First-principles data

formula  symmetry  case  method  remark  strain perpendicular to the (0001) plane [%]
hexagonal Ag2O  P-3m1, trigonal  +4.5% biaxial strain in the (0001) plane  r2SCAN  -  -5.603
TiSnS4  P-3m1  -2.4% biaxial strain in the (0001) plane  PBE+D3(BJ)  -  1.456
Mn3TeO6  R-3, rhombohedral  +2% biaxial strain in the (0001) plane  PBE  not the ground state  -2.143
Al2RuFeO6  R3  +0.75% biaxial strain in the (0001) plane  PBEsol  doubtful  -0.663
Ga3Al2As4Sb  R3m, rhombohedral  +0.8% biaxial strain in the (0001) plane  PBEsol  -  -0.403
tantalum molybdenum selenide (TaMoSe4)  P-6m2, hexagonal  +3% biaxial strain in the (0001) plane  PBE+D3(BJ)  -  -2.336
Sb2Se2Te  R3m  +1% biaxial strain in the (0001) plane  PBE+D3(BJ)  -  -1.092
β-Si3N4  P63/m, hexagonal  -1.5% biaxial strain in the (0001) plane  PBE  -  0.658
titanium molybdenum telluride (TiMoTe4)  P-6m2, hexagonal  +1.2% biaxial strain in the (0001) plane  rVV10  -  -0.818
vanadium tungsten nitride (VW2N3)  R32, rhombohedral  -1.2% biaxial strain in the (0001) plane  LDA  -  0.648
In4PAs2Sb  R3m, rhombohedral  +2% biaxial strain in the (0001) plane  PBEsol  -  -1.225
lithium iron germanide (LiFe6Ge4)  R-3m, rhombohedral  -0.75% biaxial strain in the (0001) plane  PBEsol  -  0.476